First-principles data

With rev-vdW-DF2, we obtain for Ta(CH$_3$OH)(CH$_3$O)(NH)(ads) on nitrogen-terminated ε-TaN(10-11) an internal Ta-N bond length of the adsorbate of 2.00 Å.